{"formula": "Ca₃CdO₄", "sg": "Imm2", "case": "(101) surface", "xc": "r²SCAN", "surface energy per unit area [J/m^2]": 0.82}
{"formula": "Sn₅SbTe₄", "sg": "I4/mmm", "case": "(001) surface", "xc": "r2SCAN+rVV10", "work function [eV]": 4.50}